Computed values

When rhombohedral ordered Hg0.25Cd0.75S0.25Te0.75 in R3m, no. 160 is calculated with PBEsol, the elastic stiffness c44 is 12.48 GPa, the VRH Poisson's ratio is 0.356, the polycrystalline longitudinal elastic wave velocity v_l is 3.185 km/s, the isotropic aggregate V_S is 1.507 km/s and the θ_D from the mean sound velocity is 159.4 K.
We ran PET-OMat-S (machine-learned potential) on tetragonal Hf1 Nb1 Pd1 in P4/nmm, no. 129 and found that its elastic stiffness c44 is 30.92 GPa, its VRH Poisson's ratio is 0.369, its polycrystalline longitudinal elastic wave velocity v_l is 4.040 km/s, its isotropic aggregate V_S is 1.840 km/s and its θ_D from the mean sound velocity is 234.0 K.